tetragonal ScHf$_2$TaO$_8$ [I$\bar{4}$, tetragonal] by PET-OMat-S (machine-learned potential) -> V/N 11.2 A^3/atom
rhombohedral Mg$_2$Zn$_3$O$_5$ [R3m, rhombohedral], uniaxially strained by -1% along [0001] by PBEsol+D3 -> V/N 11.7 A^3/atom
WMo3S7Se [P3m1] by GFN1-xTB (tight binding) (remark: doubtful: it relaxed to a cell whose proportions differ from the given one's by over 8%) -> V/N 17.8 A^3/atom
Ca3BN2Br3 [R32], +1% biaxial strain in the (0001) plane by GGA-PBEsol -> V/N 24.4 A^3/atom
Ba2TiVS6 [P-3m1], +0.75% uniaxial strain along [11-20] by PET-OMAD-S (machine-learned potential) -> V/N 21.4 A^3/atom
trigonal AsAlNSb [P3m1, trigonal] by PET-OMAD-S (machine-learned potential) -> V/N 20.5 A^3/atom
trigonal TiVCSn [P3m1, trigonal], under 12 GPa by GGA-PBE -> V/N 15.7 A^3/atom
YGa2N3 [Immm] by GGA-PBE -> V/N 11.6 A^3/atom
monoclinic WMo$_3$Te$_8$ [Pm, monoclinic], uniaxially strained by +1% along [010] by PBE+D3(BJ) -> V/N 24.5 A^3/atom
rhombohedral SrAl$_2$ZrO$_6$ [R32, rhombohedral] by optB88-vdW -> V/N 10.5 A^3/atom
orthorhombic SnGeSi$_2$O$_8$ [Cmm2, orthorhombic] by LAK -> V/N 9.3 A^3/atom
cubic LaAgO$_3$ [Pm$\bar{3}$m, cubic] by SevenNet-l3i5 (machine-learned potential) -> V/N 13.9 A^3/atom